## 4H-SiC in #186, molybdenum incorporated on the carbon sublattice (Mo_C), 4H, 1×10²⁰ cm⁻³ of neutral Mo_C(h), relaxed off-center, Mo_i–V_C-like, isotropic average
HSE06 (partly with r2SCAN force constants) + T-matrix and Boltzmann transport results
remark: the same calculation in r2SCAN missed its lab check; from a small supercell, whose images affect the defect strongly
κ_L at 200 K: 229 W/(m·K)
κ_L at 400 K: 110 W/(m·K)
κ_L at 600 K: 77.9 W/(m·K)

## cubic diamond (C), substitutional molybdenum atom (Mo_C), net charge -1, 1 unpaired e⁻, 1E20 defects/cc, free-carrier scattering omitted
r2SCAN + T-matrix and Boltzmann transport results
remark: this method missed its lab check on dopants that give free carriers; leaves out scattering by the defect's spin or reorientation; rough, as its electronic state depends on the k-points; the force constants are rough
κ_L at 200 K: 650 W/(m·K)
κ_L at 400 K: 427 W/(m·K)
κ_L at 600 K: 386 W/(m·K)